Q: What does RPBE//rev-vdW-DF2 give for the reaction Ru(chd)(CO)3* → Ru(CO)3* + chd* on Ru(10-15) precovered with 5.9 NH per nm² (1.69 nm² cell, chd: 1,3-cyclohexadiene) (remark: the layer rearranges into a higher form than its reference, and a lower one may exist; the search may have missed a lower arrangement of the layer; DFT didn't follow the whole path)?
A: The transition-state energy referenced to the vapour-phase reactant is 1.59 eV.

Q: What does HSE06 on r2SCAN geometries give for an O atom (bonded to 3 Ga at 1.82 to 1.98 Å) (the higher in coupling of 2 such) in amorphous form of Ga2O3 (non-defective cell, melt-quench realization 5) (remark: such values missed their lab check; a learned potential made the glass; the sign means little, as η is near 1)?
A: The C_Q (e²qQ/h) of ¹⁷O is 5.34 MHz.